Simulation summary

formula; space group; system; method; formation energy [eV]
ordered NbS1.5Se0.5; P3m1; V_{Se}× center (site 2 of 2), 36-atom cell, μi = μi(pure element); PBE+D3(BJ); 2.3
wurtzite mercury(II) sulfide; -; Ar_{i}× center, S-rich limit, 36-atom supercell; PBEsol; 2.1